CdHgZn4Te6 (space group P3m1), neutral Hg-on-Te antisite (site 1 of 6), 36-atom cell / PBE / mean outward shift of the defect site's first shell of neighbours 0.089 Å / largest shift of a host atom 0.279 Å
ZrMoSe2Te2 (space group Pm), neutral Mo vacancy, 24-atom cell / r2SCAN+rVV10 / mean outward shift of the defect site's first shell of neighbours -0.009 Å / largest shift of a host atom 0.355 Å